First-principles data

formula; symmetry; method; remark; result
Pt6CdAg3; Pm; DFT-HSE06; -; volume 16.0 Å³ per atom
La3FeSb; P4mm; HISS; without LO-TO splitting; highest zone-center phonon frequency 268 cm⁻¹
In3Ga2P2Sb3; R3m; HSE03+SOC; -; calculated band gap 0.20 eV
VSi2; Fm-3m; mBEEF; -; "density of states within about 0.2 eV of the Fermi level 0.778 states/eV per atom; mean Fermi velocity 4.402 10⁵ m/s; energy relative to the P6422 structure 760.2 meV/atom"